DFT results

Compound  Symmetry  Case  Functional  Result
In2 N1 Ti6  No. 123  (101) surface plane, terminated by a half layer of Ti, with TiIn beneath  r2SCAN  outward relaxation of surface Ti atoms relative to the slab center -0.19 Å
Bi2MgO6  P42/mnm  (100) surface, ending in 3 O over Bi2Mg  r2SCAN  outward relaxation of surface O atoms relative to the slab center 0.13 Å
Ga1 Mo1 Ta1 Ti1  No. 99  (100) surface plane, terminated by a half layer of MoGa, with TiTa beneath  r2SCAN  outward relaxation of surface Mo atoms relative to the slab center -0.22 Å; outward relaxation of surface Ga atoms relative to the slab center -0.18 Å
strontium digallide  No. 191  (10-11) surface plane, Ga-terminated, with Sr beneath  r2SCAN  outward relaxation of surface Ga atoms relative to the slab center -0.22 Å
Ag1 Dy1 Se2  No. 19  (011) surface plane, Ag-terminated, with Se beneath  r2SCAN  outward relaxation of surface Ag atoms relative to the slab center -1.09 Å
Cd1 Mg1 Te2  No. 156  (11-20) surface plane, Cd1 Mg1 Te2-terminated, with Cd1 Mg1 Te2 beneath  r²SCAN+rVV10  outward relaxation of surface Mg atoms relative to the slab center -0.58 Å; outward relaxation of surface Cd atoms relative to the slab center -0.58 Å
Rb1 S2 Y1  No. 166  (10-11) surface plane, terminated by a half layer of Rb, with S beneath  r²SCAN+rVV10  outward relaxation of surface Rb atoms relative to the slab center 0.24 Å
Pd1 Si3 Y2  No. 69  (111) surface plane, terminated by 2 Si, with 2 Y beneath  r2SCAN  outward relaxation of surface Si atoms relative to the slab center -0.13 Å
C2 Nb1 Zr1  No. 166  (10-11) surface plane, terminated by a half layer of Zr, with C beneath  r2SCAN  outward relaxation of surface Zr atoms relative to the slab center -0.10 Å
Heusler Rh$_2$MnGe  No. 225  (111) surface plane, terminated by a half layer of Mn, with Rh beneath  r2SCAN  outward relaxation of surface Mn atoms relative to the slab center -0.07 Å
Ga2S3  Imm2  (010) surface, ending in GaS over S  r2SCAN  outward relaxation of surface Ga atoms relative to the slab center -0.21 Å; outward relaxation of surface S atoms relative to the slab center 0.62 Å
Ag1 F6 Ti1  No. 2  (001) surface plane, terminated by a half layer of Ag, with 2 F beneath  r2SCAN  outward relaxation of surface Ag atoms relative to the slab center -2.21 Å
HfSiS  P4/nmm  (001) surface, ending in S over Hf  r2SCAN  outward relaxation of surface S atoms relative to the slab center 0.08 Å
olivine-type CaYGaO$_4$  No. 62  (301) surface plane, O-terminated, with O and Ga beneath  r2SCAN  outward relaxation of surface O atoms relative to the slab center -0.14 Å
Mn2As2O7  C2/m  (010) surface, ending in Mn over 2 O  r²SCAN+U  outward relaxation of surface Mn atoms relative to the slab center -0.29 Å
alpha-Sr$_2$CrO$_4$  No. 139  (001) surface plane, O-terminated, with Sr beneath  r²SCAN+U  outward relaxation of surface O atoms relative to the slab center -0.02 Å